Computed values

crystal & system & functional & indium-115 quadrupole coupling constant eQV_zz/h [MHz] & net spin within the atom's Voronoi cell [electrons] \\
\hline
bixbyite diindium trioxide & Cd_In, charge 0, spin 1/2, on the In site with 6 O at a mean 2.19 Å, about C2 symmetry, nucleus: In with 6 O at 2.17 to 2.19 Å, 2.19 Å from the atom with the most spin, mean of 2 alike & PBEsol on HSE06 geometries & 152 & 0.000 \\